Relaxed structures from a DFT study of Sc on Ga's site at the threading edge (a-type) dislocation in GaN (P63mc)

They can include metastable forms and reference structures, such as a clean host or a free molecule. Learned potentials proposed many of the starting structures, and made any amorphous part.

The defect in the dipole's cell (Ga339N340Sc), relaxed in r2SCAN:
680
Lattice="27.1054 0 -0.0001 1.511 27.6512 -0.0001 0 0 10.3674" pbc="T T T"
Ga 12.823 1.772 -0.001
Ga 26.244 1.757 -0.001
Ga 2.553 1.935 -0.001
Ga 9.428 1.947 -0.001
Ga 4.12 4.734 0.001
Ga 7.867 4.752 0.001
Ga 17.974 9.809 0.002
Ga 21.074 9.774 0.002
Ga 14.911 9.945 0.001
Ga 24.165 9.851 0.002
Ga 27.194 10.044 0.001
Ga 11.896 10.129 0.001
Ga 19.52 12.545 0.003
Ga 22.579 12.566 0.003
Ga 16.498 12.694 0.001
Ga 25.588 12.765 0
Ga 13.503 12.896 0.001
Ga 1.442 13.056 -0.001
Ga 10.529 13.12 0
Ga 4.45 13.261 -0.001
Ga 7.514 13.282 0
Ga 21.038 15.258 0
Ga 18.054 15.423 0.001
Ga 24.018 15.466 0
Ga 15.082 15.665 0.001
Ga 26.978 15.767 0.001
Ga 12.084 15.862 0.003
Ga 2.893 15.971 0.002
Ga 5.965 16.047 0.003
Ga 9.051 16.006 0.004
Ga 16.738 18.418 0.005
Ga 25.324 18.478 0.005
Ga 13.707 18.606 0.004
Ga 1.265 18.683 0.004
Ga 10.63 18.745 0.005
Ga 4.372 18.794 0.005
Ga 18.855 21.112 0.001
Ga 23.205 21.135 0
Ga 12.353 21.448 0
Ga 2.64 21.49 0
Ga 21.031 23.701 0.005
Ga 17.531 23.898 0.004
Ga 24.54 23.916 0.004
Ga 14.15 24.079 0
Ga 27.94 24.103 0
Ga 10.817 24.236 0
Ga 4.187 24.252 0
Ga 7.506 24.287 0.001
Ga 19.347 26.495 -0.001
Ga 22.717 26.497 -0.001
Ga 15.944 26.664 0.001
Ga 26.135 26.668 0.001
Ga 2.436 26.847 0
Ga 12.559 26.843 0
N 17.977 9.817 1.946
N 21.077 9.78 1.945
N 24.17 9.859 1.945
N 14.907 9.955 1.948
N 11.879 10.142 1.946
N 27.21 10.053 1.943
N 3.034 10.372 1.924
N 8.943 10.414 1.925
N 5.987 10.646 1.901
N 19.526 12.561 1.937
N 22.573 12.582 1.937
N 16.504 12.706 1.942
N 25.581 12.775 1.94
N 13.511 12.915 1.946
N 1.434 13.066 1.938
N 10.536 13.126 1.939
N 4.434 13.283 1.93
N 7.526 13.306 1.931
N 21.037 15.294 1.92
N 18.049 15.43 1.933
N 24.021 15.472 1.932
N 15.087 15.685 1.945
N 26.971 15.782 1.941
N 12.092 15.878 1.945
N 2.882 15.987 1.941
N 5.958 16.042 1.941
N 9.069 16.004 1.942
N 19.573 18.109 1.911
N 22.487 18.126 1.91
N 16.696 18.442 1.942
N 25.362 18.498 1.94
N 13.691 18.622 1.946
N 1.28 18.695 1.944
N 7.513 18.712 1.916
N 18.594 21.157 1.93
N 23.46 21.177 1.929
N 15.506 21.302 1.949
N 26.565 21.344 1.948
N 5.785 21.611 1.917
N 9.225 21.593 1.918
N 19.521 1.534 1.964
N 16.194 1.591 1.965
N 22.855 1.578 1.964
N 26.245 1.731 1.964
N 12.823 1.751 1.964
N 2.558 1.911 1.967
N 9.424 1.926 1.968
N 5.994 2.088 1.974
N 17.882 4.281 1.959
N 21.164 4.267 1.959
N 24.47 4.338 1.96
N 14.588 4.374 1.961
N 0.729 4.495 1.963
N 11.243 4.535 1.964
N 4.167 4.706 1.972
N 7.818 4.725 1.973
N 19.524 7.011 1.954
N 22.733 7.032 1.954
N 16.323 7.076 1.955
N 25.954 7.145 1.954
N 13.121 7.212 1.956
N 2.092 7.359 1.952
N 9.893 7.411 1.954
N 5.211 7.793 1.952
N 6.78 7.804 1.952
N 4.381 18.802 1.95
N 10.627 18.757 1.951
N 2.642 21.488 1.952
N 12.351 21.451 1.952
N 21.031 23.642 1.981
N 17.518 23.888 1.969
N 24.552 23.903 1.968
N 14.147 24.068 1.961
N 27.944 24.087 1.96
N 10.831 24.237 1.96
N 4.174 24.251 1.96
N 7.506 24.267 1.964
N 19.352 26.464 1.97
N 22.712 26.464 1.97
N 15.945 26.641 1.966
N 26.135 26.641 1.965
N 2.431 26.825 1.963
N 12.564 26.825 1.964
N 5.829 26.971 1.966
N 9.182 26.971 1.966
Ga 19.917 19.934 2.496
Ga 22.141 19.95 2.495
Sc 7.501 20.661 2.546
Ga 17.851 0.676 2.591
Ga 21.191 0.675 2.591
Ga 14.475 0.83 2.592
Ga 24.581 0.827 2.593
Ga 0.881 1.008 2.594
Ga 11.09 1.011 2.594
Ga 4.307 1.174 2.591
Ga 7.681 1.175 2.591
Ga 16.218 3.44 2.592
Ga 19.52 3.383 2.592
Ga 22.829 3.425 2.591
Ga 12.884 3.591 2.592
Ga 26.182 3.568 2.592
Ga 2.481 3.752 2.597
Ga 9.5 3.77 2.596
Ga 5.995 3.967 2.597
Ga 17.909 6.125 2.592
Ga 21.134 6.109 2.592
Ga 14.687 6.218 2.592
Ga 24.372 6.178 2.592
Ga 0.527 6.332 2.591
Ga 11.45 6.377 2.591
Ga 3.817 6.53 2.592
Ga 8.175 6.552 2.594
Ga 19.52 8.85 2.595
Ga 16.402 8.917 2.596
Ga 22.649 8.87 2.595
Ga 25.756 8.98 2.596
Ga 13.325 9.056 2.596
Ga 1.699 9.184 2.597
Ga 10.292 9.244 2.597
Ga 4.61 9.55 2.59
Ga 7.378 9.566 2.59
Ga 17.98 11.649 2.595
Ga 21.057 11.608 2.594
Ga 24.131 11.69 2.594
Ga 14.947 11.799 2.595
Ga 27.15 11.895 2.593
Ga 11.95 11.992 2.593
Ga 3.003 12.191 2.593
Ga 8.974 12.235 2.593
Ga 5.986 12.401 2.592
Ga 19.513 14.377 2.592
Ga 22.574 14.398 2.591
Ga 16.501 14.538 2.592
Ga 25.581 14.605 2.591
Ga 13.529 14.764 2.593
Ga 1.434 14.896 2.593
Ga 10.539 14.954 2.595
Ga 4.436 15.083 2.596
Ga 7.507 15.109 2.593
Ga 21.037 17.09 2.576
Ga 18.059 17.247 2.588
Ga 24.013 17.288 2.588
Ga 15.135 17.531 2.593
Ga 26.934 17.617 2.593
Ga 12.122 17.715 2.592
Ga 2.856 17.81 2.593
Ga 9.066 17.821 2.594
Ga 5.941 17.857 2.593
Ga 16.992 20.263 2.588
Ga 25.073 20.313 2.588
Ga 13.88 20.452 2.588
Ga 28.201 20.517 2.589
Ga 4.264 20.637 2.588
Ga 10.733 20.595 2.588
Ga 19.163 22.914 2.593
Ga 22.902 22.932 2.592
Ga 15.77 23.122 2.585
Ga 26.309 23.159 2.586
Ga 2.548 23.318 2.586
Ga 12.446 23.285 2.586
Ga 5.832 23.413 2.587
Ga 9.175 23.399 2.587
Ga 21.031 25.547 2.588
Ga 17.602 25.722 2.591
Ga 24.468 25.734 2.591
Ga 14.212 25.901 2.591
Ga 27.878 25.917 2.591
Ga 4.155 26.081 2.592
Ga 7.506 26.114 2.589
Ga 10.848 26.069 2.592
N 17.912 6.128 4.546
N 21.128 6.115 4.545
N 14.711 6.217 4.545
N 24.348 6.183 4.544
N 0.447 6.323 4.541
N 11.535 6.364 4.542
N 3.561 6.489 4.522
N 8.438 6.509 4.522
N 19.516 8.844 4.539
N 16.404 8.907 4.539
N 22.643 8.863 4.538
N 13.342 9.041 4.538
N 25.741 8.969 4.536
N 1.661 9.165 4.532
N 10.334 9.221 4.534
N 4.538 9.536 4.502
N 7.453 9.552 4.503
N 17.969 11.632 4.534
N 21.057 11.595 4.533
N 24.14 11.673 4.532
N 14.94 11.782 4.536
N 27.157 11.88 4.533
N 11.945 11.975 4.537
N 3.002 12.189 4.524
N 8.98 12.231 4.525
N 5.989 12.368 4.513
N 19.501 14.349 4.523
N 22.588 14.37 4.522
N 16.495 14.526 4.531
N 25.589 14.596 4.53
N 13.52 14.745 4.537
N 1.442 14.887 4.532
N 10.527 14.953 4.536
N 4.449 15.077 4.53
N 7.5 15.099 4.529
N 21.038 17.014 4.493
N 18.085 17.245 4.517
N 23.99 17.287 4.516
N 15.151 17.517 4.538
N 26.919 17.609 4.535
N 12.124 17.706 4.539
N 2.853 17.804 4.536
N 9.051 17.843 4.542
N 5.949 17.88 4.541
N 20.247 19.858 4.545
N 21.815 19.868 4.544
N 17.139 20.251 4.546
N 24.929 20.304 4.545
N 13.914 20.45 4.549
N 28.169 20.519 4.547
N 4.286 20.636 4.548
N 10.71 20.591 4.549
N 17.847 0.699 4.558
N 21.195 0.7 4.558
N 14.474 0.853 4.556
N 24.582 0.854 4.556
N 0.883 1.033 4.558
N 11.089 1.031 4.558
N 4.311 1.206 4.562
N 7.676 1.206 4.562
N 19.519 3.398 4.553
N 22.827 3.444 4.552
N 16.219 3.456 4.553
N 12.891 3.604 4.553
N 26.175 3.587 4.553
N 2.468 3.766 4.561
N 9.514 3.78 4.561
N 5.995 4.027 4.573
N 7.502 20.656 4.622
N 19.21 22.94 4.565
N 22.857 22.959 4.564
N 15.788 23.13 4.556
N 26.292 23.171 4.555
N 2.548 23.332 4.551
N 12.445 23.295 4.552
N 5.856 23.403 4.553
N 9.15 23.389 4.553
N 21.032 25.58 4.566
N 17.606 25.742 4.559
N 24.464 25.757 4.559
N 14.211 25.921 4.556
N 27.878 25.942 4.556
N 4.165 26.097 4.557
N 7.505 26.136 4.554
N 10.837 26.083 4.558
Ga 4.884 7.712 5.087
Ga 7.111 7.728 5.088
Ga 16.19 1.615 5.183
Ga 19.52 1.556 5.182
Ga 22.858 1.605 5.183
Ga 12.823 1.771 5.183
Ga 26.244 1.756 5.184
Ga 2.553 1.935 5.183
Ga 9.428 1.947 5.183
Ga 5.995 2.121 5.181
Ga 17.882 4.295 5.181
Ga 21.161 4.282 5.182
Ga 14.594 4.387 5.18
Ga 24.464 4.355 5.18
Ga 0.709 4.509 5.178
Ga 11.264 4.545 5.178
Ga 4.12 4.734 5.184
Ga 7.867 4.752 5.185
Ga 19.522 7.015 5.182
Ga 22.719 7.037 5.182
Ga 16.335 7.077 5.181
Ga 25.91 7.146 5.18
Ga 13.168 7.21 5.179
Ga 1.945 7.351 5.18
Ga 10.043 7.4 5.18
Ga 17.974 9.809 5.185
Ga 21.074 9.774 5.185
Ga 14.911 9.945 5.185
Ga 24.165 9.851 5.186
Ga 27.194 10.045 5.185
Ga 11.896 10.13 5.185
Ga 3.012 10.373 5.18
Ga 8.969 10.413 5.18
Ga 5.989 10.572 5.168
Ga 19.52 12.545 5.186
Ga 22.579 12.566 5.186
Ga 16.498 12.695 5.185
Ga 25.588 12.765 5.184
Ga 13.503 12.897 5.185
Ga 1.442 13.056 5.183
Ga 10.529 13.12 5.185
Ga 4.45 13.261 5.184
Ga 7.514 13.283 5.183
Ga 21.038 15.258 5.184
Ga 18.054 15.423 5.184
Ga 24.018 15.467 5.184
Ga 15.082 15.665 5.185
Ga 26.978 15.767 5.185
Ga 12.084 15.862 5.187
Ga 2.893 15.972 5.187
Ga 5.967 16.049 5.186
Ga 9.049 16.008 5.187
Ga 19.649 18.095 5.182
Ga 22.415 18.111 5.182
Ga 16.737 18.418 5.189
Ga 25.324 18.478 5.189
Ga 13.706 18.606 5.188
Ga 1.266 18.683 5.188
Ga 10.628 18.746 5.184
Ga 4.374 18.795 5.183
Ga 7.507 18.807 5.208
Ga 18.855 21.112 5.186
Ga 23.205 21.135 5.184
Ga 15.583 21.288 5.184
Ga 26.492 21.334 5.183
Ga 12.349 21.449 5.183
Ga 2.644 21.49 5.183
Ga 9.127 21.545 5.206
Ga 5.882 21.562 5.206
Ga 21.031 23.701 5.189
Ga 17.53 23.898 5.188
Ga 24.54 23.916 5.188
Ga 14.15 24.079 5.184
Ga 27.941 24.103 5.184
Ga 4.189 24.248 5.183
Ga 10.816 24.232 5.183
Ga 7.506 24.286 5.179
Ga 19.347 26.495 5.183
Ga 22.717 26.497 5.183
Ga 15.944 26.664 5.185
Ga 26.135 26.668 5.185
Ga 2.436 26.846 5.185
Ga 12.559 26.842 5.185
Ga 5.833 26.995 5.183
Ga 9.177 26.993 5.183
N 19.521 1.534 7.147
N 16.194 1.59 7.149
N 22.855 1.577 7.148
N 12.82 1.748 7.148
N 26.247 1.728 7.148
N 17.882 4.281 7.143
N 21.164 4.267 7.143
N 24.471 4.337 7.144
N 14.587 4.373 7.145
N 0.729 4.495 7.147
N 11.243 4.535 7.148
N 19.524 7.011 7.137
N 22.733 7.032 7.137
N 16.323 7.076 7.138
N 25.955 7.145 7.138
N 13.121 7.213 7.14
N 2.092 7.359 7.136
N 9.893 7.412 7.137
N 5.211 7.794 7.136
N 6.78 7.805 7.136
N 17.977 9.817 7.13
N 21.077 9.78 7.129
N 24.17 9.859 7.129
N 14.906 9.956 7.132
N 11.878 10.144 7.13
N 27.21 10.054 7.127
N 3.034 10.374 7.108
N 8.943 10.416 7.109
N 5.988 10.648 7.085
N 19.526 12.561 7.121
N 22.573 12.582 7.12
N 16.504 12.706 7.126
N 25.581 12.775 7.123
N 13.51 12.916 7.129
N 1.435 13.067 7.122
N 10.534 13.133 7.123
N 4.437 13.29 7.114
N 7.526 13.312 7.115
N 21.037 15.294 7.104
N 18.048 15.43 7.117
N 24.022 15.472 7.115
N 15.085 15.686 7.129
N 26.973 15.783 7.125
N 12.089 15.88 7.128
N 2.884 15.989 7.125
N 9.059 16.026 7.125
N 5.969 16.064 7.124
N 19.573 18.11 7.094
N 22.487 18.127 7.094
N 16.695 18.442 7.125
N 25.363 18.498 7.124
N 13.688 18.622 7.13
N 1.283 18.696 7.128
N 4.38 18.8 7.126
N 10.627 18.756 7.127
N 18.591 21.156 7.114
N 23.463 21.177 7.113
N 15.497 21.302 7.134
N 26.574 21.343 7.133
N 12.324 21.45 7.135
N 2.67 21.486 7.135
N 14.141 24.064 7.145
N 27.95 24.083 7.145
N 4.191 24.228 7.143
N 10.814 24.215 7.143
N 7.507 24.271 7.14
N 15.943 26.639 7.149
N 26.137 26.639 7.149
N 2.438 26.817 7.148
N 12.558 26.817 7.148
N 5.83 26.968 7.15
N 2.558 1.91 7.151
N 9.423 1.925 7.151
N 5.994 2.087 7.158
N 4.167 4.706 7.156
N 7.818 4.725 7.157
N 7.51 18.815 7.153
N 9.121 21.541 7.16
N 5.891 21.555 7.159
N 21.031 23.641 7.165
N 17.516 23.887 7.153
N 24.554 23.902 7.152
N 19.351 26.464 7.154
N 22.713 26.464 7.154
N 9.181 26.969 7.15
Ga 19.916 19.935 7.679
Ga 22.142 19.951 7.678
Ga 17.851 0.676 7.775
Ga 21.191 0.675 7.775
Ga 14.474 0.829 7.776
Ga 24.583 0.826 7.776
Ga 0.885 1.003 7.777
Ga 11.087 1.006 7.777
Ga 4.307 1.172 7.775
Ga 7.681 1.173 7.775
Ga 16.218 3.44 7.775
Ga 19.52 3.383 7.775
Ga 22.829 3.425 7.775
Ga 12.883 3.59 7.776
Ga 26.183 3.567 7.776
Ga 2.482 3.751 7.78
Ga 9.5 3.769 7.78
Ga 5.995 3.966 7.781
Ga 17.908 6.124 7.776
Ga 21.134 6.109 7.776
Ga 14.686 6.218 7.776
Ga 24.373 6.178 7.775
Ga 0.528 6.332 7.775
Ga 11.45 6.377 7.775
Ga 3.818 6.53 7.776
Ga 8.175 6.552 7.777
Ga 19.519 8.85 7.778
Ga 16.402 8.917 7.779
Ga 22.649 8.869 7.778
Ga 25.757 8.981 7.78
Ga 13.324 9.057 7.78
Ga 1.699 9.185 7.781
Ga 10.292 9.245 7.781
Ga 4.61 9.551 7.774
Ga 7.378 9.568 7.773
Ga 17.98 11.649 7.779
Ga 21.057 11.609 7.778
Ga 24.131 11.69 7.778
Ga 14.946 11.799 7.778
Ga 27.151 11.895 7.776
Ga 11.948 11.996 7.777
Ga 3.006 12.195 7.776
Ga 8.973 12.238 7.776
Ga 5.987 12.404 7.776
Ga 19.512 14.378 7.775
Ga 22.574 14.398 7.775
Ga 16.5 14.539 7.776
Ga 25.581 14.606 7.775
Ga 13.526 14.765 7.776
Ga 1.436 14.897 7.776
Ga 10.532 14.965 7.776
Ga 4.444 15.094 7.778
Ga 7.507 15.116 7.779
Ga 21.037 17.09 7.76
Ga 18.059 17.248 7.772
Ga 24.013 17.289 7.771
Ga 15.133 17.532 7.777
Ga 26.935 17.619 7.777
Ga 12.119 17.717 7.777
Ga 2.858 17.812 7.778
Ga 9.06 17.849 7.776
Ga 5.945 17.884 7.777
Ga 16.987 20.263 7.772
Ga 25.077 20.313 7.772
Ga 13.866 20.454 7.77
Ga 28.215 20.519 7.771
Ga 4.295 20.626 7.772
Ga 10.703 20.585 7.772
Ga 7.504 20.651 7.787
Ga 19.161 22.914 7.776
Ga 22.903 22.932 7.776
Ga 15.767 23.121 7.769
Ga 26.312 23.158 7.77
Ga 2.556 23.314 7.772
Ga 12.438 23.281 7.772
Ga 5.86 23.395 7.772
Ga 9.148 23.382 7.772
Ga 21.031 25.547 7.772
Ga 17.601 25.721 7.775
Ga 24.469 25.733 7.775
Ga 14.209 25.898 7.775
Ga 27.881 25.914 7.775
Ga 4.163 26.067 7.773
Ga 7.506 26.113 7.774
Ga 10.841 26.056 7.773
N 17.847 0.699 9.742
N 21.195 0.7 9.742
N 14.474 0.853 9.74
N 24.582 0.854 9.739
N 0.883 1.034 9.741
N 11.089 1.032 9.741
N 4.311 1.206 9.745
N 7.676 1.206 9.746
N 19.519 3.398 9.736
N 22.827 3.444 9.736
N 16.219 3.456 9.736
N 12.891 3.605 9.737
N 26.175 3.587 9.736
N 2.468 3.766 9.744
N 9.514 3.78 9.745
N 17.912 6.128 9.729
N 21.128 6.115 9.729
N 14.711 6.217 9.728
N 24.348 6.183 9.728
N 0.446 6.323 9.725
N 11.535 6.364 9.725
N 3.561 6.489 9.705
N 8.438 6.509 9.706
N 19.516 8.844 9.723
N 16.404 8.907 9.722
N 22.643 8.863 9.722
N 13.342 9.041 9.721
N 25.741 8.969 9.72
N 1.661 9.165 9.716
N 10.334 9.221 9.717
N 4.538 9.536 9.686
N 7.453 9.552 9.686
N 17.969 11.632 9.717
N 21.056 11.595 9.716
N 24.14 11.673 9.716
N 14.94 11.782 9.72
N 27.157 11.88 9.717
N 11.945 11.975 9.72
N 3.001 12.188 9.707
N 8.98 12.231 9.708
N 5.989 12.368 9.696
N 19.501 14.349 9.706
N 22.588 14.37 9.706
N 16.495 14.526 9.715
N 25.589 14.596 9.713
N 13.52 14.745 9.721
N 1.442 14.886 9.715
N 10.527 14.952 9.717
N 4.449 15.076 9.712
N 7.5 15.1 9.714
N 21.038 17.014 9.676
N 18.085 17.245 9.7
N 23.99 17.287 9.7
N 15.152 17.517 9.721
N 26.918 17.609 9.719
N 12.125 17.706 9.724
N 2.852 17.803 9.722
N 9.062 17.837 9.717
N 5.937 17.875 9.717
N 20.247 19.857 9.728
N 21.815 19.868 9.727
N 17.139 20.251 9.729
N 24.929 20.304 9.728
N 13.915 20.45 9.73
N 28.167 20.519 9.729
N 4.275 20.628 9.723
N 10.721 20.583 9.724
N 19.21 22.94 9.748
N 22.857 22.959 9.747
N 15.788 23.13 9.739
N 26.292 23.171 9.738
N 2.549 23.332 9.736
N 12.444 23.295 9.737
N 5.856 23.417 9.728
N 9.149 23.402 9.729
N 21.032 25.58 9.749
N 17.606 25.742 9.743
N 24.464 25.757 9.742
N 14.211 25.921 9.74
N 27.878 25.942 9.739
N 4.164 26.098 9.739
N 7.505 26.137 9.74
N 10.838 26.084 9.739
N 5.995 4.027 9.757
N 7.502 20.657 9.766
Ga 4.884 7.712 10.27
Ga 7.111 7.728 10.272
Ga 5.857 21.575 10.349
Ga 9.151 21.558 10.349
Ga 16.19 1.615 10.366
Ga 19.52 1.556 10.366
Ga 22.858 1.605 10.366
Ga 5.995 2.122 10.364
Ga 17.882 4.295 10.365
Ga 21.161 4.282 10.365
Ga 14.594 4.387 10.364
Ga 24.463 4.355 10.364
Ga 0.709 4.509 10.362
Ga 11.264 4.545 10.361
Ga 19.522 7.015 10.366
Ga 22.719 7.037 10.365
Ga 16.335 7.077 10.365
Ga 25.91 7.146 10.363
Ga 13.168 7.21 10.363
Ga 1.945 7.351 10.363
Ga 10.043 7.4 10.364
Ga 3.011 10.372 10.363
Ga 8.969 10.413 10.363
Ga 5.989 10.571 10.352
Ga 19.649 18.094 10.365
Ga 22.415 18.111 10.365
Ga 7.508 18.784 10.353
Ga 15.584 21.288 10.366
Ga 26.49 21.334 10.366
Ga 5.832 26.995 10.366
Ga 9.177 26.994 10.366
